Simulation summary

Task: estimate the r2SCAN+rVV10 result for Ti2SnO6 (titanium tin oxide) (P-421m).
Answer: net magnetic moment μ 0.00 μ_B/atom

Task: estimate the r2SCAN meta-GGA result for HfTi2N4 (hafnium titanium nitride) (Cmcm).
Answer: ρ 7.62 g/cm3, E_compound − E_competing phases 27 meV per atom, cohesive energy of the solid 6.72 eV/atom and electronic density of states at the Fermi level N(EF) 0.06 per eV per atom

Task: estimate the r2SCAN meta-GGA result for Ba2CrMn2P2O2 (P4/mmm).
Answer: net magnetic moment μ 0.00 μ_B/atom

Task: estimate the r2SCAN+rVV10 result for FeInIrS5 (P2/m).
Answer: E_f -0.55 eV/atom